First-principles data

A 2D form of niobium tin sulfide (Nb3SnS8) was studied in GGA-PBEsol (remark: doubtful: the cell and its end members may not have kept one structure), where its mixing energy relative to isostructural SnS2 and NbS2 sheets equals 86.51 meV/atom.